When K3Sr2Ca2Bi3F20 in Amm2 (element: F) is calculated with r2SCAN, the energy to create one fluorine vacancy on a crystal facet is 4.78 eV.
We ran r2SCAN on the thorium titanium oxide Th2TiO6 in C2/c, monoclinic and found that its magnetic moment per atom is 0.00 μB/atom.
When Zr12C8S5 in R3m (compare: mixture) is calculated with BEEF-vdW, the BEEF-vdW formation energy is -1.159 eV per atom, the σ(ΔEf) over the BEEF-vdW ensemble is 0.171 eV per atom, the uncertainty in the energy above the competing-phase mixture is 16 meV/atom and the share of ensemble functionals that energetically favor it over the mixture of competing phases is 0.00 %.
We ran the study of doping limits (r²SCAN, against HSE06's band edges) on Al2O7Si2 in C2/c, monoclinic and found that its p-type pinning level E_pin − E_VBM is 1.21 eV and its n-type Fermi-level pinning position below the conduction band edge is 1.58 eV.
When strontium orthoborate in R-3c, rhombohedral is calculated with HSE06, the computed E_gap is 6.29 eV.
We ran r2SCAN on a (001)-oriented surface of Hf-Cd compound HfCd in P4/nmm, tetragonal and found that its surface energy per unit area is 1.02 J/m².
We ran r2SCAN on AlBa4CuPt3Si3 in R3, rhombohedral and found that its ρ is 7.18 g/cm3, its formation energy ΔEcp relative to the most competing phases is 8 meV/atom, its crystal binding energy relative to isolated atoms is 4.76 eV per atom and its density of states at the Fermi level is 0.22 per eV per atom.
When the Zr-Mo-Al compound Zr2MoAl3 in P4/mmm, tetragonal is calculated with r2SCAN, the ρ is 5.58 g/cm3, the formation energy ΔEcp relative to the most competing phases is 204 meV/atom, the crystal binding energy relative to isolated atoms is 4.93 eV per atom and the density of states at the Fermi level is 0.70 per eV per atom.
We ran r2SCAN on CuAl2PN4 in Pmn21 and found that its magnetic moment per atom is 0.00 μB/atom.
When tungsten trioxide in Cc, monoclinic is calculated with r2SCAN, the ΔEf is -2.29 eV per atom. As measured, WO3 (P21/c) has a formation enthalpy of -844.3 kJ/mol (298 K).
We ran r2SCAN on As12CsSc18Te9 in P-62m, hexagonal and found that its average volume per atom is 26.3 A^3/atom.
We ran HSE06 on CsFO2Te in P21/c, monoclinic and found that its computed smallest direct band-gap energy Eg,dir is 5.19 eV and its computed fundamental gap including spin–orbit effects is 5.09 eV.
We ran r²SCAN+rVV10 on Ba2Th2ScSb3S2 in I4/mmm and found that its computed E_gap is 0.00 eV.
When Al2Cu2SeTe3 in Pmn21, orthorhombic is calculated with r²SCAN+rVV10, the ΔEf is -0.46 eV per atom.
When the (110) surface of TlIn7P8 in F-43m is calculated with the study of adsorption in HSE06 (starting from r²SCAN+rVV10's structures) (remark: on one of two sides that nearly tie), the oxygen adsorption energy calculated with the HSE06 hybrid functional is 0.94 eV and the E_ads(O) − E_ads(S) (HSE06) is 0.97 eV.
When C3Ca20O42Si8 in P1, triclinic is calculated with r2SCAN, the average volume per atom is 13.3 A^3/atom.
We ran r2SCAN on the radium tin oxide RaSnO3 in P63/mmc, hexagonal and found that its rigidity modulus is 74 GPa and its Young's modulus is 188 GPa.
We ran r2SCAN on C_{i} in Ru-Pt compound RuPt4 in P4/nmm, tetragonal and found that its interstitial carbon binding energy is -0.92 eV, its volume change on inserting one C atom is 7.4 Å³ and its M_tot(host cell + one C atom) − M_tot(host cell) is 0.00 μ_B.
We ran r²SCAN+rVV10 on the barium niobium arsenide Ba2NbAs3 in Pnma, orthorhombic (no spin) and found that its average volume per atom is 31.2 A^3/atom.
When the (321) surface of Ni12P5 in I4/m (no spin) is calculated with r2SCAN, the work function Φ is 4.75 eV.
When Pb16HgZr15O48 in R3 is calculated with HSE06, the ΔEf is -2.39 eV per atom.
When Sr4Ta2O9 in P-3c1 is calculated with r2SCAN, the ρ is 6.21 g/cm3, the formation energy ΔEcp relative to the most competing phases is 42 meV/atom and the crystal binding energy relative to isolated atoms is 6.48 eV per atom.
When BaCdSiTe4 in Ama2, orthorhombic is calculated with r²SCAN+rVV10, the ρ is 5.21 g/cm3, the formation energy ΔEcp relative to the most competing phases is 88 meV/atom and the crystal binding energy relative to isolated atoms is 3.36 eV per atom.
When the copper tantalum oxide CuTaO4 in Imma, orthorhombic is calculated with r²SCAN+U+rVV10, the ρ is 8.26 g/cm3 and the formation energy ΔEcp relative to the most competing phases is 136 meV/atom.